formula, space group, system, functional, remark, result
mercury, P63/mmc, "(11-20) facet, film thickness 21.1 Å", GGA-PBEsol, -, mean nearest-neighbour (NN) spacing 3.128 angstrom; minimum nearest-neighbour distance 3.082 angstrom
Ag2Tl2AsCl, Pmn21, "(100) facet, film thickness 6.9 Å", GGA-PBE, -, mean nearest-neighbour (NN) spacing 2.670 angstrom; height difference between the highest and lowest nuclei in the film 5.646 angstrom; minimum nearest-neighbour distance 2.426 angstrom
InGaAlN3, Cm, "(010) facet, film thickness 4.9 Å", GGA-PBEsol, -, mean nearest-neighbour (NN) spacing 1.881 angstrom; height difference between the highest and lowest nuclei in the film 3.424 angstrom; minimum nearest-neighbour distance 1.794 angstrom
CaPd2As2, -, "thin (100)-oriented layer, ca. 9 Å thick, in the ordered crystal's own setting, outermost As sites occupied by Si", GGA-PBEsol, -, mean nearest-neighbour (NN) spacing 2.545 angstrom; thickness d from the bottommost to the topmost atom 6.564 angstrom; first-neighbor distance from a substitutional site to the film's host atoms 2.397 angstrom
WCrSi4, Cmmm, "(100) facet, film thickness 9.0 Å", GGA-PBE, doubtful, mean nearest-neighbour (NN) spacing 2.491 angstrom; height difference between the highest and lowest nuclei in the film 6.874 angstrom; minimum nearest-neighbour distance 2.431 angstrom
MnCoS2, R-3m, "(11-20) surface, 6.8 Å film", GGA-PBEsol, doubtful, mean nearest-neighbour (NN) spacing 2.197 angstrom; height difference between the highest and lowest nuclei in the film 5.854 angstrom; minimum nearest-neighbour distance 2.169 angstrom
Zn2SeS, Pmn21, "(100) facet, film thickness 5.8 Å", GGA-PBEsol, -, mean nearest-neighbour (NN) spacing 2.300 angstrom; height difference between the highest and lowest nuclei in the film 4.288 angstrom; minimum nearest-neighbour distance 2.239 angstrom
L10 NiFe, P4/mmm, "(110) facet, film thickness 8.9 Å", GGA-PBE, -, mean nearest-neighbour (NN) spacing 2.482 angstrom; height difference between the highest and lowest nuclei in the film 7.083 angstrom; minimum nearest-neighbour distance 2.465 angstrom
MoSeTe, Pmn21, "ultrathin sheet, thickness of 4 layers", r2SCAN+D3(BJ), -, mean nearest-neighbour (NN) spacing 2.603 angstrom; thickness d from the bottommost to the topmost atom 24.95 angstrom; mean spacing of neighbouring layers 7.013 angstrom
GeMg2Se3, P-3m1, "(11-20) surface, 7.9 Å film", GGA-PBE, -, mean nearest-neighbour (NN) spacing 2.580 angstrom; height difference between the highest and lowest nuclei in the film 6.420 angstrom; minimum nearest-neighbour distance 2.543 angstrom
zinc blende cadmium sulfide, -, "(110) facet, film thickness 8.3 Å", GGA-PBEsol, -, mean nearest-neighbour (NN) spacing 2.471 angstrom; height difference between the highest and lowest nuclei in the film 6.543 angstrom; minimum nearest-neighbour distance 2.456 angstrom
TiMoPt2Ni2, Cm, "(010) facet, film thickness 8.2 Å", GGA-PBEsol, -, mean nearest-neighbour (NN) spacing 2.506 angstrom; height difference between the highest and lowest nuclei in the film 6.934 angstrom; minimum nearest-neighbour distance 2.403 angstrom
RuNiAl2, P4/mmm, "(110) facet, film thickness 6.3 Å", GGA-PBEsol, -, mean nearest-neighbour (NN) spacing 2.494 angstrom; height difference between the highest and lowest nuclei in the film 4.246 angstrom; minimum nearest-neighbour distance 2.419 angstrom
α-rhodium(III) oxide, -, "(0001) facet, film thickness 18.7 Å", GGA-PBE, -, mean nearest-neighbour (NN) spacing 2.019 angstrom; height difference between the highest and lowest nuclei in the film 17.39 angstrom; minimum nearest-neighbour distance 1.923 angstrom
HfZrS4, P21/c, "(010) facet, film thickness 12.5 Å", GGA-PBEsol, -, mean nearest-neighbour (NN) spacing 2.459 angstrom; height difference between the highest and lowest nuclei in the film 11.85 angstrom; minimum nearest-neighbour distance 2.424 angstrom
Sr2SbPSe6, -, ultrathin sheet, GGA-PBEsol, -, mean nearest-neighbour (NN) spacing 2.511 angstrom; thickness d from the bottommost to the topmost atom 3.635 angstrom; a-axis lattice constant 7.018 angstrom; mean nearest-neighbour (NN) distance of antimony for a coordination number of 4 2.509 angstrom; mean nearest-neighbour (NN) distance of phosphorus for a coordination number of 4 2.293 angstrom
B20 osmium monosilicide, -, "(001) facet, film thickness 11.9 Å", GGA-PBEsol, -, mean nearest-neighbour (NN) spacing 2.370 angstrom; height difference between the highest and lowest nuclei in the film 10.70 angstrom; minimum nearest-neighbour distance 2.291 angstrom
γ′-WCo3, -, "(111) facet, film thickness 8.3 Å", GGA-PBE, -, mean nearest-neighbour (NN) spacing 2.436 angstrom; height difference between the highest and lowest nuclei in the film 6.220 angstrom; minimum nearest-neighbour distance 2.426 angstrom
AuAsP2Se7, C2, "ultrathin sheet, 1 layer thick", PBE+D3(BJ), -, mean nearest-neighbour (NN) spacing 2.247 angstrom; thickness d from the bottommost to the topmost atom 3.670 angstrom; a-axis lattice constant 6.338 angstrom; unit-cell edge length b 8.285 angstrom
zinc blende boron phosphide, -, "(110) facet, film thickness 6.4 Å", GGA-PBE, -, mean nearest-neighbour (NN) spacing 1.916 angstrom; height difference between the highest and lowest nuclei in the film 5.096 angstrom; minimum nearest-neighbour distance 1.893 angstrom
molybdenum monoboride, I41/amd, "(110) facet, film thickness 5.5 Å", GGA-PBE, -, mean nearest-neighbour (NN) spacing 2.048 angstrom; height difference between the highest and lowest nuclei in the film 4.385 angstrom; minimum nearest-neighbour distance 1.804 angstrom
CsRb, Pm-3m, "(110) facet, film thickness 20.3 Å", GGA-PBE, -, mean nearest-neighbour (NN) spacing 5.086 angstrom; height difference between the highest and lowest nuclei in the film 16.84 angstrom; minimum nearest-neighbour distance 5.060 angstrom
zinc oxide, -, "thin (110)-oriented layer, about 10 Å thick, with magnesium in place of the outermost zinc", GGA-PBE, -, mean nearest-neighbour (NN) spacing 1.946 angstrom; thickness d from the bottommost to the topmost atom 8.152 angstrom; first-neighbor distance from a substitutional site to the film's host atoms 1.884 angstrom
hexagonal sodium antimonide, P63/mmc, "(0001) facet, film thickness 9.5 Å", GGA-PBEsol, -, mean nearest-neighbour (NN) spacing 3.082 angstrom; height difference between the highest and lowest nuclei in the film 7.609 angstrom; minimum nearest-neighbour distance 3.069 angstrom
ReSSe, P-3m1, "ultrathin sheet, thickness of 3 layers", PBE+D3(BJ), -, mean nearest-neighbour (NN) spacing 2.436 angstrom; thickness d from the bottommost to the topmost atom 16.10 angstrom; mean spacing of neighbouring layers 6.349 angstrom
Zr4AgCu, C2/m, "(100) facet, film thickness 5.7 Å", GGA-PBEsol, -, mean nearest-neighbour (NN) spacing 2.790 angstrom; height difference between the highest and lowest nuclei in the film 3.343 angstrom; minimum nearest-neighbour distance 2.771 angstrom
rubidium manganese bromide, P63/mmc, "(10-10) facet, film thickness 13.2 Å", GGA-PBE, -, mean nearest-neighbour (NN) spacing 2.876 angstrom; height difference between the highest and lowest nuclei in the film 10.93 angstrom; minimum nearest-neighbour distance 2.662 angstrom
antimony, -, "thin (10-11)-oriented layer, about 11 Å thick, with tin in place of the outermost antimony", GGA-PBE, -, mean nearest-neighbour (NN) spacing 2.934 angstrom; thickness d from the bottommost to the topmost atom 9.140 angstrom; first-neighbor distance from a substitutional site to the film's host atoms 2.939 angstrom
beta-thorium tetrachloride, -, "(110) facet, film thickness 11.9 Å", r²SCAN, -, mean nearest-neighbour (NN) spacing 2.694 angstrom; height difference between the highest and lowest nuclei in the film 12.26 angstrom; minimum nearest-neighbour distance 2.548 angstrom
NbMn, R-3m, "(10-10) facet, film thickness 6.0 Å", GGA-PBE, doubtful, mean nearest-neighbour (NN) spacing 2.434 angstrom; height difference between the highest and lowest nuclei in the film 5.048 angstrom; minimum nearest-neighbour distance 2.346 angstrom
MoCo3, Pm-3m, "(111) surface, 6.1 Å film", GGA-PBEsol, -, mean nearest-neighbour (NN) spacing 2.469 angstrom; height difference between the highest and lowest nuclei in the film 4.026 angstrom; minimum nearest-neighbour distance 2.466 angstrom
YSc5N6, C2/m, "(100) surface, 14.3 Å film", DFT-LDA, -, mean nearest-neighbour (NN) spacing 2.133 angstrom; height difference between the highest and lowest nuclei in the film 12.80 angstrom; minimum nearest-neighbour distance 1.978 angstrom